orthorhombic As1 Rh1 S1 (No. 31) was studied in revTPSS, where its volume equals 17 Å³ per atom.